Calculated properties

CrP (Pnma) was studied in r2SCAN, where its 3d orbital population per Cr atom (occupied states) equals 5.1, its band center ε_3d − EF of occupied Cr states equals -2.81 eV, its 3p orbital population per P atom (occupied states) equals 3.7 and its band center ε_3p − EF of occupied P states equals -4.21 eV. PbCe2Br8 (C2/m) was studied in HSE06, where its calculated bandgap equals 3.63 eV. Pa3BiRb4O12 (#229) was studied in r²SCAN shifted to the HSE06 gap, where its refractive index in the long-wavelength limit equals 2.06, its optical permittivity ε_opt equals 4.25, its n(589 nm) equals 2.14, its Abbe value equals 16, its photon energy at which the direct absorption coefficient reaches 1 μm⁻¹ equals 3.22 eV and its calculated energy difference ΔE (absorption onset minus band gap) equals 0.38 eV. WOF3 (#19) was studied in r²SCAN+U, where its effective mass of electrons equals 1.40 m_0. CuRb5Sb2 (#166) was studied in r²SCAN+SOC, where its valence-band spin splitting Δv equals 0.00 meV, its k-linear spin-splitting coefficient of the valence band equals 0.00 eV Å, its spin-splitting energy ΔE (CB) equals 0.00 meV and its linear spin-splitting coefficient of the conduction band equals 0.00 eV Å. Within r2SCAN, Mg2YSr (#123) is found to have an Y atomic magnetic moment μ(Y) of 0.14 μ_B. Y3UN4 (I4/mmm) was studied in r2SCAN, where its μ0M equals 0.18 T and its spin polarization at the Fermi level equals 17 %. Within r2SCAN, Pt6NiCr2 (#69) is found to have a calculated bandgap of 0.00 eV. Ba2VB2O6 (#12) was studied in r²SCAN+U, where its separation of the two highest valence bands in the VBM spin channel equals 0.05 eV. MnZr4(PO4)6 (R-3) was studied in r²SCAN+U, where its opposite-spin valence band edge below the VBM equals 0.01 eV and its fully spin-polarised energy range at the bottom of the conduction band equals 0.27 eV. WInNaF6 (#163) was studied in r²SCAN+U, where its 5s orbital population per In atom (occupied states) equals 1.9, its occupied In 5s band centre relative to the VBM equals -1.78 eV, its 5p orbital population per In atom (occupied states) equals 0.3, its occupied In 5p band centre relative to the VBM equals -5.58 eV, its 5d orbital population per W atom (occupied states) equals 3.3 and its occupied W 5d band centre relative to the VBM equals -4.30 eV. In2PtCo2Sc5 (#127) was studied in r2SCAN, where its calculated bandgap equals 0.00 eV. Au5Mg4Sb (#123) was studied in HSE06, where its calculated bandgap equals 0.00 eV. ordered Ti2In0.5Al0.5N (#187) was studied in r2SCAN, where its position of the reflectivity dip equals 740 nm and its minimum reflectance of the dip equals 49 %. Within r2SCAN, Al3Cu2NiTi2Hf (#38) is found to have an absolute value of eQV_zz/h at the titanium nucleus of 18.9 MHz, a highest Ti NQR frequency of 3.89 MHz, an EFG Vzz (Ni) of -3.93 ×10²¹ V/m², an asymmetry parameter η of the Ni EFG tensor of 0.09, an absolute value of eQV_zz/h at the nickel nucleus of 15.4 MHz and a highest Ni NQR frequency of 7.70 MHz. Tc2CdBa3O9 (#164) was studied in r²SCAN shifted to the HSE06 gap, where its photon energy at which the direct absorption coefficient reaches 10 μm⁻¹ equals 1.69 eV and its maximum theoretical PV efficiency for a 0.5-micrometer-thick absorber (direct absorption only) equals 29.9 %. Al3PdIr2Sc3 (#189) was studied in r2SCAN, where its EFG Vzz (Sc) equals 2.06 ×10²¹ V/m², its asymmetry parameter η of the Sc EFG tensor equals 0.75, its absolute value of eQV_zz/h at the scandium nucleus equals 10.9 MHz, its highest Sc NQR frequency equals 2.21 MHz, its EFG Vzz (Al) equals -0.63 ×10²¹ V/m² and its asymmetry parameter η of the Al EFG tensor equals 0.86. Within r2SCAN, Au3Ag2Ba (#63) is found to have an absorption cross section per unit volume of a small sphere in water from 400 to 700 nm of 27 μm²/μm³ and an absorption cross section per unit volume of a small sphere in water from 700 to 1350 nm of 5.0 μm²/μm³. thallium tetrachloroaurate (#15) was studied in r²SCAN+rVV10, where its elastic stiffness constant C11 equals 29.2 GPa, its elastic stiffness constant C12 equals 14.2 GPa, its elastic stiffness constant C13 equals 14.7 GPa, its elastic stiffness constant C22 equals 25.0 GPa, its elastic stiffness constant C23 equals 16.8 GPa and its elastic stiffness constant C33 equals 26.8 GPa. CsTi2Br7 (P21/m) was studied in r²SCAN+U+rVV10, where its absolute value of eQV_zz/h at the titanium nucleus equals 37.7 MHz and its highest Ti NQR frequency equals 8.08 MHz. Within r²SCAN+rVV10, Cs2LiSrBr5 (Cmc21) is found to have a convex hull distance ΔE_hull of 26 meV per atom, a cohesion energy of 3.49 eV/atom and a density ρ of 3.80 g/cm3. InBiNa2S4 (#10) was studied in r2SCAN, where its 3p orbital population per S atom (occupied states) equals 4.9 and its occupied S 3p band centre relative to the VBM equals -2.12 eV. Within r2SCAN, W2Cr3B4 (P21/c) is found to have a calculated bandgap of 0.00 eV. Ga5Pd2Ba (#71) was studied in r2SCAN, where its dNN(Pd–Ga) equals 2.39 Å and its dNN(Ba–Ga) equals 3.47 Å.